Calculated properties

When K₂SrZrSe₄ in P2/m, monoclinic is calculated with r²SCAN with spin–orbit coupling, the SOC-induced valence-band spin splitting is 0.00 meV, the α (VB spin splitting) is 0.00 eV Å, the spin-orbit-induced spin splitting in the conduction band is 0.00 meV and the SOC-induced spin-splitting parameter α (conduction band) is 0.00 eV Å.
We ran r²SCAN with spin–orbit coupling on C8H10F3N3O4 in P1 and found that its SOC-induced valence-band spin splitting is 0.00 meV and its spin-orbit-induced spin splitting in the conduction band is 0.00 meV.
We ran r²SCAN with spin–orbit coupling on Ba₂PbTeO₆ in C2/m, monoclinic and found that its SOC-induced valence-band spin splitting is 0.00 meV, its α (VB spin splitting) is 0.00 eV Å, its spin-orbit-induced spin splitting in the conduction band is 0.00 meV and its SOC-induced spin-splitting parameter α (conduction band) is 0.00 eV Å.
When Tl₂Sc₂SnS₆ in C2/m, monoclinic is calculated with r²SCAN with spin–orbit coupling, the SOC-induced valence-band spin splitting is 0.00 meV, the α (VB spin splitting) is 0.00 eV Å, the spin-orbit-induced spin splitting in the conduction band is 0.00 meV and the SOC-induced spin-splitting parameter α (conduction band) is 0.00 eV Å.